First-principles data

| Formula | Space group | System | Theory | Remark | Result | observed |
|---|---|---|---|---|---|---|
| orthorhombic LaAuGa | Imm2 | Au-197 Mossbauer data | DFT (r2SCAN) | - | Mössbauer quadrupole splitting of gold 5.05 mm/s; V_zz(Au) 47.6 ×10²¹ V/m²; (V_xx − V_yy)/V_zz at the Au site 0.11 | - |
| orthorhombic PdTe₄ | Pmna | - | r²SCAN+rVV10 | - | elastic stiffness constant C44 1.9 GPa | - |
| orthorhombic Co₂AuZn₃ | Cmmm | - | DFT (r2SCAN) | - | Au quadrupolar coupling constant C_Q (absolute value) 255 MHz; highest NQR transition frequency for Au 128 MHz | - |
| Sc2MgAu2 | P4/mbm | 197Au Mössbauer spectrum | DFT (r2SCAN) | - | Mössbauer quadrupole splitting of gold 2.51 mm/s; V_zz(Au) 22.4 ×10²¹ V/m²; (V_xx − V_yy)/V_zz at the Au site 0.58 | - |
| rhombohedral CaCo₂Si | R3̄m | - | r²SCAN + SOC | - | magneto-crystalline anisotropy energy density K_MCA -0.65 MJ/m³ | - |
| orthorhombic silicon(IV) selenide | - | interchange of one Se atom and one Si atom, charge: 0 | r²SCAN+rVV10 | ends as another defect, in which an exchanged atom lies far from the site that it was given | ΔE for site exchange of a nearby atom pair 4.59 eV | - |
| SnGe4Te4Se | R3m | electrons | r²SCAN + SOC | The undoped crystal's own electrons and holes change the coefficient by 10 μV/K or more up to 10¹⁸ per cm³ at 600 K and up to 10¹⁹ at 900 K, and the second set's often at heavier doping and lower temperature too. Those values hang on the gap, and on giving electrons and holes the same relaxation time. r2SCAN usually makes a gap too narrow. HSE06 gives these bands a gap of 0.61 eV | maximum PF/τ at room temperature 32 ×10¹⁰ W/(m K² s); maximum PF/τ at 600 K 100 ×10¹⁰ W/(m K² s); maximum PF/τ at 900 K 180 ×10¹⁰ W/(m K² s) | - |
| tetragonal CoRhGa₂ | P4/mmm | - | r²SCAN + SOC | - | magneto-crystalline anisotropy energy density K_MCA 0.25 MJ/m³; E_MCA 0.079 meV per magnetic atom | - |
| trigonal NaLiIrCl₆ | P3̄1c | - | DFT (r2SCAN) | - | magnitude of m_s(Ir) with SOC 0.07 Bohr magnetons; net spin magnetisation including spin-orbit coupling 0.13 μB per formula unit | - |
| tetragonal Ru₂MnAl | P4/mmm | - | r²SCAN + SOC | - | Ru orbital moment for magnetization along the c axis 0.025 Bohr magnetons; Mn orbital moment for magnetization along the c axis 0.030 Bohr magnetons; Ru orbital moment for magnetization along the a axis 0.018 Bohr magnetons; Mn orbital moment for magnetization along the a axis 0.023 Bohr magnetons | - |
| tetragonal NiPdPtCu | I4̄m2 | - | DFT (r2SCAN) | - | V_zz(Pt) 4.72 ×10²¹ V/m²; (V_xx − V_yy)/V_zz at the Pt site 0.00 | - |
| monoclinic zirconium(IV) oxide | - | substitutional N on the O site paired with substitutional Ca on the Zr site | hybrid DFT (HSE06) | Ca_Zr–N_O(+5) may not be converged | trap level E_t − E_v (+5/+3) 0.54 eV; trap depth E_c − E_t (+5/+3) 4.75 eV | - |
| BaAgN | C2/m | - | r²SCAN+rVV10 | - | shear modulus 17.3 GPa; modulus of elasticity 46.1 GPa; Poisson's ratio 0.33; bulk modulus under hydrostatic loading 42.8 GPa; universal anisotropy index A^U 0.35; bulk-to-shear modulus ratio 2.60 | - |
| orthorhombic V₂Co₃Pt | Cmmm | - | r²SCAN + SOC | - | magneto-crystalline anisotropy energy density K_MCA 0.88 MJ/m³; E_MCA 0.13 meV per magnetic atom | - |
| FeNiPd | C2/m | - | r²SCAN + SOC | - | magneto-crystalline anisotropy energy density K_MCA 0.74 MJ/m³; E_MCA 0.087 meV per magnetic atom; μ₀H_a 1.5 T; dimensionless magnetic hardness (κ) 0.77; theoretical maximum energy product 310 kJ/m³ | - |
| orthorhombic Mg₂ZrIr₂ | Cmmm | Ir-193 Mossbauer data | DFT (r2SCAN) | - | Mössbauer quadrupole splitting of iridium 0.51 mm/s; V_zz(Ir) 3.17 ×10²¹ V/m²; (V_xx − V_yy)/V_zz at the Ir site 0.47 | - |
| cobalt triantimonide skutterudite | - | - | MS2 | - | enthalpy of formation -0.2 eV atom⁻¹ | formation enthalpy = -67 kJ/mol, or -0.174 eV/atom (skutterudite) |
| Mn4AuGeC2 | P-6m2 | 197Au Mössbauer spectrum | DFT (r2SCAN) | - | Mössbauer quadrupole splitting of gold -1.65 mm/s; V_zz(Au) -15.6 ×10²¹ V/m²; (V_xx − V_yy)/V_zz at the Au site 0.00 | - |
| K3GdSb2O6 | P-3m1 | - | r²SCAN + SOC | - | magneto-crystalline anisotropy energy density K_MCA -0.066 MJ/m³; E_MCA -0.094 meV per magnetic atom | - |
| P63/mmc WS2(0001) on P3121 GeO2(10-10) | - | - | r²SCAN+rVV10 with HSE06 band edges | - | valence-band edge of WS₂ above that of GeO₂ 4.03 eV; conduction-band edge of WS₂ above that of GeO₂ 0.09 eV | - |
| In2TiO5 | Pnma | Al on Ti's site, in the growth that favours it most | r²SCAN with HSE06 band edges | further charges may be stable | defect formation energy at mid-gap 1.13 eV | - |
| trigonal Zn₅SeS₄ | P3m1 | negative charge carriers (e⁻) | r²SCAN + SOC | - | maximum PF/τ at room temperature 1.7 ×10¹⁰ W/(m K² s); maximum PF/τ at 600 K 4.2 ×10¹⁰ W/(m K² s); maximum PF/τ at 900 K 7.7 ×10¹⁰ W/(m K² s) | - |
| Sc8PdZn2 | C2/m | - | DFT (r2SCAN) | - | T_Curie 43 K | - |
| Sc(TeO3)F | Pnna | V on Sc's site, site 4d at 0.07 0.25 0.25 | r²SCAN with HSE06 band edges | - | classical CC-diagram barrier to nonradiative electron trapping by a defect of charge +1 0.49 eV | - |